{"compound": "gas-phase bond fission of RhHCl₂ yielding RhHCl + Cl", "method": "r²SCAN-D4//ωB97X-D3(BJ)", "remark": "not checked against measurements; a ground state's spin is unsure", "bond dissociation energy at 0 K [eV]": 3.37}
{"compound": "gas-phase dissociation NsBu2 → CH3CH2CH(CH3)NC(CH3)CH2CH3 + H", "system": "parent molecule: di-sec-butylaminyl radical", "method": "CCSD(T)//ωB97X-D3(BJ)", "remark": "not checked against measurements", "bond dissociation energy at 0 K [eV]": 1.19}